{"compound": "GeSiC2", "space_group": "Pmc21", "system": "(120) surface", "method": "r²SCAN", "surface energy [J/m2]": 2.5}
{"compound": "Nb4WSi3", "space_group": "I4/mcm, No. 140", "system": "(210) surface", "method": "r²SCAN", "surface energy [J/m2]": 2.6}
{"compound": "SrCo2Al9", "space_group": "P6/mmm, No. 191", "system": "(11-21) surface, non-spin-polarized", "method": "r²SCAN", "surface energy [J/m2]": 1.5}
{"compound": "Mg8Pd9Sn8", "space_group": "F-43m", "system": "(110) surface", "method": "r²SCAN", "surface energy [J/m2]": 1.0}
{"compound": "LiLa3Y3Al3Se14", "space_group": "P3", "system": "(02-21) surface", "method": "r2SCAN+rVV10", "surface energy [J/m2]": 0.7}
{"compound": "Re6IrB3", "space_group": "P63mc", "system": "(21-31) surface", "method": "r²SCAN", "surface energy [J/m2]": 3.1}
{"compound": "tellurium(IV) oxide", "space_group": "P3_221, No. 154", "system": "(10-10) surface", "method": "r²SCAN", "surface energy [J/m2]": 0.5}
{"compound": "Sr2Ir", "space_group": "Fm-3m, No. 225", "system": "(111) surface", "method": "r²SCAN", "surface energy [J/m2]": 0.5}
{"compound": "Co3InSnS2", "space_group": "R-3m", "system": "(0001) surface, no spin", "method": "r²SCAN", "surface energy [J/m2]": 0.9}
{"compound": "Ba4PdP2", "space_group": "I-42d, No. 122", "system": "(100) surface", "method": "r2SCAN+rVV10", "surface energy [J/m2]": 0.7}
{"compound": "Mg2Ge5N8", "space_group": "P21/m", "system": "(210) surface", "method": "r²SCAN", "surface energy [J/m2]": 1.7}
{"compound": "ZnGaGeN3", "space_group": "P2_1, No. 4", "system": "(100) surface", "method": "r²SCAN", "surface energy [J/m2]": 1.8}
{"compound": "K2ZnV2O7", "space_group": "P-42_1m, No. 113", "system": "(201) surface", "method": "r2SCAN+rVV10", "surface energy [J/m2]": 0.6}
{"compound": "dysprosium orthogallate", "space_group": "R3m, No. 160", "system": "(01-15) surface", "method": "r²SCAN", "surface energy [J/m2]": 1.0}
{"compound": "Ba7Bi8O24", "space_group": "R32, No. 155", "system": "(11-20) surface", "method": "r2SCAN+rVV10", "surface energy [J/m2]": 0.9}
{"compound": "YTe2", "space_group": "P4/nmm, No. 129", "system": "(211) surface", "method": "r2SCAN+rVV10", "surface energy [J/m2]": 0.5}
{"compound": "Zn3BeAl8O16", "space_group": "P-4m2, No. 115", "system": "(211) surface", "method": "r²SCAN", "remark": "may be polar", "surface energy [J/m2]": 1.9}
{"compound": "LaSm2Th4N7", "space_group": "P6_3/mmc, No. 194", "system": "(0001) surface", "method": "r²SCAN", "surface energy [J/m2]": 1.2}
{"compound": "Li2CuTaSe4", "space_group": "P-42m, No. 111", "system": "(201) surface", "method": "r²SCAN", "surface energy [J/m2]": 0.3}
{"compound": "InSi2P", "space_group": "Pmn2_1, No. 31", "system": "(100) surface", "method": "r2SCAN+rVV10", "surface energy [J/m2]": 1.0}
{"compound": "CsNaPdP2", "space_group": "Cmcm, No. 63", "system": "(110) surface", "method": "r2SCAN+rVV10", "surface energy [J/m2]": 0.4}
{"compound": "Re3C", "space_group": "R-3c, No. 167", "system": "(10-17) surface", "method": "r²SCAN", "surface energy [J/m2]": 2.9}
{"compound": "trifluoramine", "space_group": "P6_3mc, No. 186", "system": "(10-13) surface", "method": "r2SCAN+rVV10", "surface energy [J/m2]": 0.1}
{"compound": "ZnAl2SnN4", "space_group": "Pc, No. 7", "system": "(001) surface", "method": "r²SCAN", "remark": "may be polar", "surface energy [J/m2]": 2.1}